Calculations on Lu on Hf's site next to W on Hf's site in monoclinic HfO2 [P21/c] (charge -1, spin 1, about C1 symmetry, nucleus: O with 2 Hf at 2.04 to 2.10 Å and 1 W at 2.07 Å, 2.07 Å from the atom with the most spin) with hybrid DFT (HSE06) yield a smallest-magnitude principal value of the ¹⁷O hyperfine tensor of 2.89 MHz, an intermediate-magnitude principal value of the ¹⁷O hyperfine tensor of -3.30 MHz, a ¹⁷O principal hyperfine coupling constant (largest in magnitude) of 7.59 MHz and a core spin-polarisation contribution to A$_{iso}$(¹⁷O) of 2.27 MHz.